First-principles data

[a calculation of effective masses (r2SCAN on HSE06+D3's structure, without spin-orbit coupling)] Zn5Zr2Se4Cl10 (P2) (remark: or more): largest principal value of the conduction-band effective mass tensor = 50 m_0, highest hole effective mass in any crystal direction = 50 m_0